First-principles data

Q: What does r2SCAN+rVV10 with HSE06 band edges give for ML BiOI on a HfTe2 electrode (remark: this method failed a lab check: a barrier's change between two contacts, against spectra)?
A: The hole Schottky barrier is 2.007 eV.

Q: What does r2SCAN with HSE06 band edges give for largely disordered CaPt on amorphous Al2O3 with 2 O/nm² between them (remark: a learned potential made the glass; doubtful)?
A: The hole Schottky barrier is 4.834 eV.

Q: What does r2SCAN with HSE06 band edges give for the largely disordered PbTi/amorphous HfO2 interface, with 2 interfacial O atoms per nm² (remark: a learned potential made the glass; doubtful)?
A: The hole Schottky barrier is 4.211 eV.

Q: What does r2SCAN with HSE06 band edges give for the crystalline Ru3Mo/amorphous HfO2 interface (remark: a learned potential made the glass; doubtful)?
A: The hole Schottky barrier is 3.613 eV.

Q: What does r2SCAN with hybrid band edges give for amorphous Ta0.7Al0.3O1.89N0.21 on 4H-SiC (remark: a learned potential made the glass)?
A: The valence band lineup (4H-SiC measured from Ta0.7Al0.3O1.89N0.21) is 1.857 eV.

Task: estimate the r2SCAN with hybrid band edges result for amorphous Ga0.9Be0.1O1.45 on GaN (remark: a learned potential made the glass).
Answer: valence band lineup (GaN measured from Ga0.9Be0.1O1.45) 1.019 eV

Task: estimate the r2SCAN with HSE06 band edges result for the Ir/amorphous HfSiO4 interface (remark: a learned potential made the glass; doubtful).
Answer: hole Schottky barrier 3.609 eV

Q: What does r2SCAN with HSE06 band edges give for the largely disordered Ni3Ti/amorphous HfO2 interface, with 7 interfacial O atoms per nm² (remark: a learned potential made the glass; doubtful)?
A: The hole Schottky barrier is 3.524 eV.

Q: What does r2SCAN with HSE06 band edges give for the crystalline TaZrC2/amorphous HfO2 interface (remark: a learned potential made the glass; doubtful)?
A: The hole Schottky barrier is 4.108 eV.

Q: What does r2SCAN with HSE06 band edges give for the Ca/amorphous ZrO2 interface (remark: a learned potential made the glass; doubtful)?
A: The hole Schottky barrier is 4.36 eV.

Task: estimate the r2SCAN with HSE06 band edges result for the Ru3Ag/amorphous ZrO2 interface (remark: a learned potential made the glass; doubtful).
Answer: hole Schottky barrier 3.718 eV

Task: estimate the r2SCAN with hybrid band edges result for amorphous La0.5Ta0.5O1.22N0.52 on GaN (remark: a learned potential made the glass).
Answer: valence band lineup (GaN measured from La0.5Ta0.5O1.22N0.52) -0.004 eV

Q: What does r2SCAN with HSE06 band edges give for the crystalline Nb3TiN4/amorphous HfO2 interface, with 2 interfacial O atoms per nm² (remark: a learned potential made the glass; doubtful)?
A: The hole Schottky barrier is 3.469 eV.

Q: What does r2SCAN with HSE06 band edges give for the crystalline Ta3MoC4/amorphous ZrO2 interface, with 7 interfacial O atoms per nm² (remark: a learned potential made the glass; doubtful)?
A: The hole Schottky barrier is 3.959 eV.

Task: estimate the r2SCAN with hybrid band edges result for amorphous Ta0.8Al0.2O2.3 on 4H-SiC (remark: a learned potential made the glass).
Answer: valence band lineup (4H-SiC measured from Ta0.8Al0.2O2.3) 2.276 eV

Task: estimate the r2SCAN with HSE06 band edges result for the Sn3Co/amorphous ZrO2 interface (remark: a learned potential made the glass; doubtful).
Answer: hole Schottky barrier 3.689 eV

Task: estimate the r2SCAN with hybrid band edges result for amorphous Ti0.9Al0.1O1.67N0.19 on GaN (remark: a learned potential made the glass).
Answer: valence band lineup (GaN measured from Ti0.9Al0.1O1.67N0.19) 0.361 eV

Q: What does r2SCAN with hybrid band edges give for amorphous Be0.9Si0.1O1.1 on 4H-SiC (remark: a learned potential made the glass)?
A: The valence band lineup (4H-SiC measured from Be0.9Si0.1O1.1) is 3.059 eV.

Task: estimate the r2SCAN with HSE06 band edges result for AuZr on amorphous Al2O3 (remark: a learned potential made the glass; doubtful).
Answer: hole Schottky barrier 4.54 eV

Q: What does r2SCAN with HSE06 band edges give for the crystalline PdTi/amorphous Al2O3 interface, with 2 interfacial O atoms per nm² (remark: a learned potential made the glass; doubtful)?
A: The hole Schottky barrier is 4.33 eV.

Q: What does r2SCAN with HSE06 band edges give for the crystalline Zr3NbN4/amorphous HfO2 interface, with 2 interfacial O atoms per nm² (remark: a learned potential made the glass; doubtful)?
A: The hole Schottky barrier is 3.784 eV.

Task: estimate the r2SCAN with HSE06 band edges result for the NbZr/amorphous ZrO2 interface (remark: a learned potential made the glass; doubtful).
Answer: hole Schottky barrier 4.143 eV

Q: What does r2SCAN with HSE06 band edges give for the largely disordered BePt/amorphous ZrO2 interface (remark: a learned potential made the glass; doubtful)?
A: The hole Schottky barrier is 3.595 eV.

Q: What does r2SCAN with HSE06 band edges give for the crystalline Nb3Re/amorphous ZrO2 interface, with 4.5 interfacial O atoms per nm² (remark: a learned potential made the glass; doubtful)?
A: The hole Schottky barrier is 3.962 eV.

Q: What does r2SCAN with HSE06 band edges give for the Co3Os/amorphous HfSiO4 interface (remark: a learned potential made the glass; doubtful)?
A: The hole Schottky barrier is 4.307 eV.

Task: estimate the r2SCAN+rVV10 with HSE06 band edges result for ML BiOI on an Os(0001) electrode (remark: this method failed a lab check: a barrier's change between two contacts, against spectra).
Answer: hole Schottky barrier 2.563 eV

Q: What does r2SCAN with HSE06 band edges give for Ga3Si on amorphous HfO2 (remark: a learned potential made the glass; doubtful)?
A: The hole Schottky barrier is 3.974 eV.

Task: estimate the r2SCAN with hybrid band edges result for amorphous Ga1O0.91N0.39 on GaN (remark: a learned potential made the glass).
Answer: valence band lineup (GaN measured from Ga1O0.91N0.39) 0.02 eV

Task: estimate the r2SCAN with hybrid band edges result for amorphous Al0.9P0.1O1.6 on GaN (remark: a learned potential made the glass).
Answer: valence band lineup (GaN measured from Al0.9P0.1O1.6) 1.496 eV

Task: estimate the r2SCAN with HSE06 band edges result for the crystalline Ta3NbC4/amorphous ZrO2 interface, with 2 interfacial O atoms per nm² (remark: a learned potential made the glass; doubtful).
Answer: hole Schottky barrier 3.435 eV

Q: What does r2SCAN with HSE06 band edges give for the Au3La/amorphous HfO2 interface (remark: a learned potential made the glass; doubtful)?
A: The hole Schottky barrier is 4.195 eV.

Q: What does r2SCAN+rVV10 with HSE06 band edges give for ML PbI2 on a graphite electrode (remark: this method failed a lab check: a barrier's change between two contacts, against spectra)?
A: The hole Schottky barrier is 2.373 eV.